Computed values

TiVGe in Pmmn, orthorhombic was studied in DFT (r2SCAN), where its heat of formation equals -0.64 eV/atom. NbWO$_{4}$ in Cmmm, orthorhombic was studied in MS2 (remark: doubtful: it includes the strain energy of another functional's geometry), where its heat of formation equals -2.19 eV/atom.